Simulation summary

At the r2SCAN+rVV10//rev-vdW-DF2 level, H transfer from adsorbed SiHI₂ to the Ni/Si-terminated NiSi(010) surface (unit cell with b < a < c) to give SiI₂* and H* (remark: not checked against measurements; a bond is so stretched that an adsorbate may be little more than its pieces) shows a reaction energy (each species adsorbed separately) of -1.01 eV.